DFT results

Task: estimate the RS-DDH result for rhombohedral CdNaI3 (R-3).
Answer: theoretical band gap 3.77 eV

Task: estimate the DFT-PBEsol result for Y2Ir6B (Fm-3m).
Answer: theoretical band gap 0.00 eV